Computed values

crystal & symmetry & case & theory & remark & result \\
\hline
W & Im3̄m & fluorine atoms randomly occupying tungsten lattice sites, 12.0 per 100 lattice sites & r2SCAN on PBEsol geometries & the lattice partly rebuilt itself on relaxing & rough proportion of the projected density of states (PDOS) at the Fermi energy due to tungsten 98 %; rough proportion of the projected density of states (PDOS) at the Fermi energy due to fluorine 2 % \\
amorphous-phase Ti₃₆Al₂₄C₄₀ & - & melt-quenched & r2SCAN on PBEsol geometries & some light atoms bonded to each other; not fully relaxed; a learned potential made the glass & approximate relative weight of Ti states in the projected DOS at E_F 86 %; approximate relative weight of Al states in the projected DOS at E_F 4 %; approximate relative weight of C states in the projected DOS at E_F 10 % \\
NiSi & Pnma & randomly placed W atoms on Ni sites, 3.1 per 100 lattice sites, or 6% of the Ni sites & r2SCAN on PBEsol geometries & - & rough proportion of the projected density of states (PDOS) at the Fermi energy due to nickel 73 %; rough proportion of the projected density of states (PDOS) at the Fermi energy due to silicon 17 %; rough proportion of the projected density of states (PDOS) at the Fermi energy due to tungsten 10 % \\
Al3Y & P63/mmc & randomly placed Y atoms on Al sites, 6.2 per 100 lattice sites, or 8% of the Al sites & r2SCAN on PBEsol geometries & - & rough proportion of the projected density of states (PDOS) at the Fermi energy due to yttrium 77 %; rough proportion of the projected density of states (PDOS) at the Fermi energy due to aluminum 23 % \\
Ta & Im3̄m & tungsten atoms randomly occupying tantalum lattice sites, 12.0 per 100 lattice sites & r2SCAN on PBEsol geometries & - & rough proportion of the projected density of states (PDOS) at the Fermi energy due to tantalum 92 %; rough proportion of the projected density of states (PDOS) at the Fermi energy due to tungsten 8 % \\
amorphous-phase Ru₃₆Ta₂₄N₄₀ & - & melt-quenched & r2SCAN on PBEsol geometries & its elements have begun to separate, so it may depend on the cell's size; a learned potential made the glass & approximate relative weight of Ru states in the projected DOS at E_F 75 %; approximate relative weight of Ta states in the projected DOS at E_F 18 %; approximate relative weight of N states in the projected DOS at E_F 8 % \\
Cu & Fm3̄m & platinum atoms randomly occupying copper lattice sites, 2.9 per 100 lattice sites & r2SCAN on PBEsol geometries & - & rough proportion of the projected density of states (PDOS) at the Fermi energy due to copper 94 %; rough proportion of the projected density of states (PDOS) at the Fermi energy due to platinum 6 % \\
amorphous-phase Ti₃₆Si₂₄C₄₀ & - & melt-quenched & r2SCAN on PBEsol geometries & some light atoms bonded to each other; not fully relaxed; a learned potential made the glass & approximate relative weight of Ti states in the projected DOS at E_F 83 %; approximate relative weight of Si states in the projected DOS at E_F 7 %; approximate relative weight of C states in the projected DOS at E_F 10 % \\
TiSi₂ & Fddd & sulfur atoms randomly occupying silicon lattice sites, 2.9 per 100 lattice sites, or 4% of the Si sites & r2SCAN on PBEsol geometries & - & rough proportion of the projected density of states (PDOS) at the Fermi energy due to titanium 82 %; rough proportion of the projected density of states (PDOS) at the Fermi energy due to silicon 17 %; rough proportion of the projected density of states (PDOS) at the Fermi energy due to sulfur 1 % \\
amorphous Ta36Ti24N40 & - & melt-quenched & r2SCAN on PBEsol geometries & one sample is partly crystalline; a learned potential made the glass & approximate relative weight of Ta states in the projected DOS at E_F 53 %; approximate relative weight of Ti states in the projected DOS at E_F 40 %; approximate relative weight of N states in the projected DOS at E_F 7 % \\